Computed values

DFT (r2SCAN) gives PrZn3GaN4 [P21/m] (no spin) a density of 6.72 g/cm³. DFT (r2SCAN) gives NiIr [R3̄m] a density of 16.37 g/cm³, an energy above competing phases of 42 meV/atom, a cohesive energy of 5.87 eV/atom and a states at Fermi level of 1.08 per eV per atom.